1. GaCo<sub>2</sub>Hf (P4/mmm), gold-for-cobalt substitution, 1 in 16: DFT-r2SCAN (remark: doubtful: the average over energy may be far from the value at the Fermi level itself, and can even change the other way) near-Fermi-level density of states (DOS, window half-width ≈ 0.4 eV) 0.667 states/eV per atom
2. GaPd<sub>2</sub>Mg (Fm-3m), indium-for-magnesium substitution, 1 in 8: DFT-r2SCAN near-Fermi-level density of states (DOS, window half-width ≈ 0.4 eV) 0.369 states/eV per atom
3. Ti2RhN (R-3m): HSE12s near-Fermi-level density of states (DOS, window half-width ≈ 0.4 eV) 0.513 states/eV per atom
4. Ti<sub>4</sub>C<sub>2</sub>SSe (P-6m2), fluorine-for-sulfur substitution, 1 in 4: DFT-PBEsol near-Fermi-level density of states (DOS, window half-width ≈ 0.4 eV) 0.381 states/eV per atom
5. Sn6GeSi5 (Pm), Sb substituting for Si (site 3 of 5), 1 in 10: DFT-r2SCAN near-Fermi-level density of states (DOS, window half-width ≈ 0.4 eV) 0.153 states/eV per atom
6. ZnCu<sub>3</sub>Ca<sub>2</sub> (Fmmm), neutral zinc-on-copper antisite defect (site 1 of 2), 36-atom cell: DFT-PBEsol near-Fermi-level density of states (DOS, window half-width ≈ 0.4 eV) 0.480 states/eV per atom
7. Zn<sub>3</sub>Ni<sub>2</sub>Zr (P6/mmm), neutral nickel-on-zinc antisite defect, 36-atom cell: DFT-PBEsol near-Fermi-level density of states (DOS, window half-width ≈ 0.4 eV) 0.618 states/eV per atom
8. 6R-TaS2 (R3m), Pt substituting for Ta (site 1 of 2), 1 in 8: rVV10 near-Fermi-level density of states (DOS, window half-width ≈ 0.4 eV) 0.561 states/eV per atom
9. RuCu3Zn4 (P4/mmm), neutral Zn vacancy, 32-atom cell: DFT-PBEsol near-Fermi-level density of states (DOS, window half-width ≈ 0.4 eV) 0.370 states/eV per atom
10. Fe<sub>8</sub>Ta<sub>3</sub>Mg (P3m1), neutral iron vacancy defect (site 2 of 4), 36-atom cell: r2SCAN+rVV10 near-Fermi-level density of states (DOS, window half-width ≈ 0.4 eV) 0.734 states/eV per atom, spin polarization near the Fermi level 6.57 %, net spin magnetization integrated over the cell 45.22 μ_B, largest on-site spin moment 2.641 μ_B
11. Ga<sub>10</sub>PdLa<sub>2</sub> (I4/mmm): WC near-Fermi-level density of states (DOS, window half-width ≈ 0.4 eV) 0.298 states/eV per atom
12. Ge7Si5C4 (P1), P substituting for C (site 1 of 4), 1 in 8: DFT-HSE06 near-Fermi-level density of states (DOS, window half-width ≈ 0.4 eV) 0.116 states/eV per atom
13. Sn<sub>7</sub>CdO<sub>8</sub> (Pmm2): vdW-DF-C09 near-Fermi-level density of states (DOS, window half-width ≈ 0.4 eV) 0.113 states/eV per atom
14. L12 Ru<sub>3</sub>Nb (Pm-3m), tantalum-for-niobium substitution, 1 in 8: TM near-Fermi-level density of states (DOS, window half-width ≈ 0.4 eV) 1.106 states/eV per atom
15. Ni<sub>2</sub>Co<sub>2</sub>Pd<sub>2</sub>Ge<sub>3</sub> (Amm2): SOGGA near-Fermi-level density of states (DOS, window half-width ≈ 0.4 eV) 0.859 states/eV per atom, spin polarization near the Fermi level -13.72 %, largest on-site spin moment 0.447 μ_B
16. AlGaPdLa (R3m), thallium-for-gallium substitution, 1 in 8: r2SCAN+SOC near-Fermi-level density of states (DOS, window half-width ≈ 0.4 eV) 0.639 states/eV per atom
17. Ru<sub>2</sub>LaSiAs (I4mm), neutral arsenic vacancy defect, 25-atom cell: DFT-r2SCAN near-Fermi-level density of states (DOS, window half-width ≈ 0.4 eV) 0.561 states/eV per atom
18. VW2GeSi5 (I4mm), neutral Si-on-Ge antisite, 36-atom cell: DFT-PBEsol near-Fermi-level density of states (DOS, window half-width ≈ 0.4 eV) 0.262 states/eV per atom
19. D022 Al<sub>3</sub>Ta (I4/mmm), scandium-for-tantalum substitution, 1 in 9: DFT-r2SCAN near-Fermi-level density of states (DOS, window half-width ≈ 0.4 eV) 0.205 states/eV per atom
20. AlCo<sub>6</sub>Ta (P-6m2): r2SCAN+rVV10 near-Fermi-level density of states (DOS, window half-width ≈ 0.4 eV) 0.963 states/eV per atom, spin polarization near the Fermi level -66.96 %, largest on-site spin moment 1.364 μ_B
21. Ir<sub>3</sub>MoZr<sub>4</sub> (I4/mmm): AM05 near-Fermi-level density of states (DOS, window half-width ≈ 0.4 eV) 0.516 states/eV per atom
22. Al<sub>2</sub>GaAg<sub>3</sub> (Pmmn), neutral hydrogen at an interstitial site, 24-atom cell: r2SCAN+D3(BJ)-ATM+SOC near-Fermi-level density of states (DOS, window half-width ≈ 0.4 eV) 0.212 states/eV per atom
23. MoV<sub>3</sub> (Fm-3m), tungsten-for-molybdenum substitution, 1 in 8: v2-sregTM near-Fermi-level density of states (DOS, window half-width ≈ 0.4 eV) 1.402 states/eV per atom
24. ZrCuGaGe (P4/nmm), neutral Cu-on-Zr antisite, 32-atom cell: HSE12 near-Fermi-level density of states (DOS, window half-width ≈ 0.4 eV) 0.356 states/eV per atom